Simulation summary

crystal; theory; remark; result
V_O+2H complex in a-InGaZnO (In:Ga:Zn = 1:1:4); HSE06 (relaxed in HSE06); "a learned potential made the glass; not checked against measurements"; σ over sites of the lowest single-hop ΔE‡ for 2 M–H → M–H + OH at q = 0 0.25 eV
F interstitial in amorphous Ga-Zn-O (Ga:Zn = 2:1); HSE06 (relaxed in HSE06); "a learned potential made the glass; not checked against measurements; a lower hop is often missed; one hop doesn't show how mobile it is"; site-to-site σ of the lowest single-hop barrier, F moving in charge state -1 0.35 eV
F on O's site in amorphous In-Ga-Zn oxide (In:Ga:Zn = 10:1:1); HISS; "a learned potential made the glass; not checked against measurements; a lower hop is often missed; one hop doesn't show how mobile it is; the sites that gave a value needn't be typical"; site-to-site σ of the lowest single-hop barrier, F moving in charge state +1 0.50 eV
Cl_i in a-InGaZnO4 (quench rate 3 K/ps); HISS; "a learned potential made the glass; not checked against measurements; a lower hop is often missed; one hop doesn't show how mobile it is"; site-to-site σ of the lowest single-hop barrier, Cl moving in charge state -1 0.50 eV
interstitial H in amorphous In-Ga-Sn-O with an In:Ga:Sn atomic ratio of 1:1:1; DFT-HSE06; "a learned potential made the glass; not checked against measurements; in r2SCAN it would probably ionise first at some sites; a larger cell would probably lower r2SCAN's barrier at some sites"; standard deviation across sites of the minimum activation energy for a single hop of H from a metal to a hydroxyl, in the -1 charge state 0.39 eV
interstitial H in amorphous Ga-Sn-Zn-O with an Ga:Sn:Zn atomic ratio of 1:2:4; DFT-r2SCAN; "a learned potential made the glass; not checked against measurements"; "σ over sites of the lowest single-hop barrier, proton hopping to another O, charge +1 0.29 eV; σ(Ea,min) over sites for a single metal-to-metal H hop, q = -1 0.37 eV"
V_O defect in amorphous In-Ta oxide, In/Ta = 5/1; DFT-HSE06; "a learned potential made the glass; not checked against measurements"; standard deviation across sites of the minimum activation energy for a single vacancy jump, in the +2 charge state 0.35 eV
H interstitial in amorphous In-Sb-O (In:Sb = 5:1); HISS; "a learned potential made the glass; not checked against measurements; only 4 of 12 sites gave a value; a larger cell would probably lower r2SCAN's barrier at most sites"; standard deviation across sites of the minimum activation energy for a single hop of H from a metal to a hydroxyl, in the -1 charge state 0.10 eV